DFT results

Calculations on a vanadium-for-ruthenium substitution in B2 RuSi (1 in 16) with PBEsol (remark: doubtful) yield a substitutional energy of 1.2 eV.
With LDA, we obtain for Hf<sub>2</sub>SSe<sub>3</sub> (P2<sub>1</sub>/m) a m<sub>h</sub>* (harmonic average over directions) of 0.250 m₀.
Calculations on Y<sub>2</sub>Ir<sub>3</sub>PtSi<sub>4</sub> (P-4m2) with r²SCAN yield a density of states N(E) averaged over approximately E<sub>F</sub> ± 0.4 eV of 0.412 states/eV per atom.
With r2SCAN+SOC, we obtain for the (1 0 0) surface of HfZrNb<sub>2</sub>Sn<sub>2</sub> (I4mm) (6.0 Å film) a density of states N(E) averaged over approximately E<sub>F</sub> ± 0.2 eV of 1.183 states/eV per atom.
With r²SCAN, we obtain for the (110) surface of Sc2RhPd (P4/mmm) (11.3 Å film) a work function φ of 3.9 eV.
With HSE06, we obtain for the (0 0 1) surface of rock-salt SrPo (6.8 Å film) a specific surface energy of 0.3 J/m2.
With r²SCAN, we obtain for Ni substituting for Sn (10-fold site) in Pt2Sn3 (P63/mmc) (5.56% Ni) a density of states N(E) averaged over approximately E<sub>F</sub> ± 0.4 eV of 0.375 states/eV per atom.
Calculations on CdHg2Zn3Se6 (Pmm2) with r²SCAN yield a calculated band gap E<sub>g</sub> of 0.6 eV.